At the r2SCAN meta-GGA level, CuZr$_{4}$ (I4/mmm, #139) (same cell size and shape as Zr$_{4}$Ag) shows a resistivity from phonons at 300 K (in the basal plane) of 91.74 μΩ cm, a resistivity from phonons at 300 K (along c) of 132.2 μΩ cm, an electron-phonon coupling constant λ of 0.895 and an electrons' mean free path at 300 K of 2.444 nm.

According to GGA-PBEsol, Cu$_{4}$Zr$_{3}$Ge$_{2}$ (P-62m, #189) (remark: doubtful) has a resistivity from phonons at 300 K (in the basal plane) of 82.11 μΩ cm, a resistivity from phonons at 300 K (along c) of 77.09 μΩ cm, an electron-phonon coupling constant λ of 0.259 and an electrons' mean free path at 300 K of 5.340 nm.